Crystal & Space group & System & Method & Remark & Result \\
\hline
ordered In$_{0.6}$Ga$_{0.4}$Te (100) & I4/mmm, no. 139 & 8.6 Å film & HSE12 & doubtful: it includes the strain energy of another functional's geometry & surface energy 0.20 J/m2 \\
SrI2 & R-3m & sheet, 2 layers & GW (G0W0 from r2SCAN) & - & calculated smallest direct gap 6.872 eV \\